{"formula": "Bi(IO3)(SO4)", "sg": "P21/c", "case": "window: 700 1400", "xc": "r2SCAN+rVV10", "Raman shift of the strongest line from 700 to 1400 cm⁻¹ [cm-1]": 708, "dS/dΩ of the strongest Raman line within 700–1400 cm⁻¹ [10⁻⁹ per cm and steradian]": 963.1, "Raman efficiency summed over all non-longitudinal modes between 700 and 1400 cm⁻¹ [10⁻⁹ per cm and steradian]": 1841.3, "area of the most intense Raman band in the 700–1400 cm⁻¹ range as a percentage of the full-spectrum area [%]": 28, "highest Γ-point phonon frequency without LO–TO splitting [cm-1]": 1161}
{"formula": "alpha-bismuth(III) arsenate", "case": "window: 700 1400", "xc": "r2SCAN+rVV10", "Raman shift of the strongest line from 700 to 1400 cm⁻¹ [cm-1]": 843, "dS/dΩ of the strongest Raman line within 700–1400 cm⁻¹ [10⁻⁹ per cm and steradian]": 284.2, "Raman efficiency summed over all non-longitudinal modes between 700 and 1400 cm⁻¹ [10⁻⁹ per cm and steradian]": 503.6, "area of the most intense Raman band in the 700–1400 cm⁻¹ range as a percentage of the full-spectrum area [%]": 19, "highest Γ-point phonon frequency without LO–TO splitting [cm-1]": 850}